Formula  Symmetry  System  Theory  Result
Nb2VTaC2N2  Pm  m/n superlattice, m = 2, n = 2  PBEsol  mean interatomic distance between tantalum and its 6 nearest neighbouring atoms 2.207 Å; mean interatomic distance between vanadium and its 6 nearest neighbouring atoms 2.145 Å
NbTaSc2O8  Cmmm  m/n superlattice, m = 2, n = 2  PBE  mean interatomic distance between tantalum and its 6 nearest neighbouring atoms 2.011 Å
NbTaAsP  Pmn21  m/n superlattice, m = 2, n = 2  PBE  mean interatomic distance between tantalum and its 6 nearest neighbouring atoms 2.589 Å
NbTaZrHfSe8  P2/m  m/n superlattice, m = 1, n = 1  r2SCAN+D3(BJ)  mean interatomic distance between tantalum and its 6 nearest neighbouring atoms 2.605 Å; mean interatomic distance between niobium and its 6 nearest neighbouring atoms 2.617 Å